Simulation summary

With transition-state theory on r2SCAN+rVV10, we obtain for the reaction Hf(NEtMe)4 → HfC12H32N4(H)* (in which the surface's O-H bond parts, with what it took from the surface in brackets; Hf(NEtMe)4 = tetrakis(ethylmethylamido)hafnium) on a-HfO$_2$ (6.7 OH/nm²) (1.19 nm² supercell, gas pressure 10 Pa) (remark: this method missed its lab check on sticking probabilities; crowded by its periodic images; includes a rearrangement of the surface; one patch of a glass that a learned potential made; with estimated vibrations) a log10(A / s⁻¹) for the reaction from the adsorbed state at 250 °C of 12.3 and a log10[k(250 °C)/s⁻¹] for the adsorbed precursor state reacting of 7.3.